Calculations on cristobalite-type BAsO4 [I-4] ((110)-plane biaxial strain: -1.2%) with DFT (PBEsol) yield a lowest zone-center optical phonon frequency (negative if imaginary) of 204.2 cm⁻¹, an isotropic average of the lattice thermal conductivity tensor at 300 K of 34.80 W/(m K), a phonon thermal conductivity κph in the plane normal to c at 300 K of 36.68 W/(m K), a c-axis lattice thermal conductivity at 300 K of 31.04 W/(m K) and an average κL at 300 K (isotopically pure) of 34.88 W/(m K).
Calculations on HgMg3Te4 [P-43m] with r²SCAN+D3(BJ) yield an average volume per atom of 33.5 Å^3/atom.
Calculations on Na2Li2TiO4 [C2/m] with RS-DDH+SOC yield a computed min. direct gap of 5.343 eV.
With hybrid DFT (HSE06), we obtain for AgAuSn [F-43m] a B0 of 78 GPa.
With PET-OMat-S (machine-learned potential), we obtain for C15 Cr2Nb [Fd-3m] (uniaxial [110] strain of -2.4%) a lowest zone-center optical phonon frequency (negative if imaginary) of 187.2 cm⁻¹.
Calculations on InVO2 [R-3m] with MACE-MPA-0 (machine-learned potential) (remark: without LO-TO splitting) yield an ω_max(Γ) of 526 cm⁻¹.
Calculations on K3F2Br [Immm] with SG4 yield an average volume per atom of 25.6 Å^3/atom.
With optB86b-vdW, we obtain for InAl3P2Bi2 [Amm2] (remark: doubtful: it includes the strain energy of another functional's geometry) a formation energy from the elements of -0.13 eV atom⁻¹.
With DFT (PBEsol), we obtain for Na2AuCoO4 [Cm] (remark: doubtful: it relaxed to a cell whose proportions differ from the given one's by over 8%) an average volume per atom of 14.0 Å^3/atom.
Calculations on AgCs2I [P4/mmm] with MGGAC yield a hole effective mass (harmonic mean over directions) of 0.364 mₑ.
With PBEsol+D3(BJ)-ATM, we obtain for Sc2Mg2N2SO [I4/mmm] a B0 of 160 GPa.
Calculations on InS [R-3m] with optB88-vdW yield a computed min. direct gap of 0.682 eV. Experiment gives InS (β, orthorhombic) a smallest direct gap of 2.58 eV.